compound; space group; system; method; result
Au3Si; Pmm2; -; mBEEF; "D(E) averaged from about 0.2 eV below to about 0.2 eV above E_F 0.280 states/eV per atom; Fermi velocity averaged over the Fermi surface 9.907 10⁵ m/s"
Au3B2; R-3c; fixed Pt3B2 cell; DFT (LDA); D(E) averaged from about 0.2 eV below to about 0.2 eV above E_F 0.347 states/eV per atom
RhAg; P-3m1; -; DFT-HSE06; "D(E) averaged from about 0.2 eV below to about 0.2 eV above E_F 0.629 states/eV per atom; Fermi velocity averaged over the Fermi surface 5.506 10⁵ m/s"
In2SbTe; P4/mmm; -; WC; "D(E) averaged from about 0.2 eV below to about 0.2 eV above E_F 0.367 states/eV per atom; Fermi velocity averaged over the Fermi surface 9.521 10⁵ m/s"
PtB; Pnma; on the lattice of NiB; DFT-HSE06; D(E) averaged from about 0.2 eV below to about 0.2 eV above E_F 0.186 states/eV per atom
PtTa2S4Se2; C2/m; -; rVV10; D(E) averaged from about 0.2 eV below to about 0.2 eV above E_F 0.172 states/eV per atom
W2MoB2; P4/mbm; -; LAK; D(E) averaged from about 0.2 eV below to about 0.2 eV above E_F 0.393 states/eV per atom
PtAgCu2; Cmmm; -; LDA+SOC; D(E) averaged from about 0.2 eV below to about 0.2 eV above E_F 0.326 states/eV per atom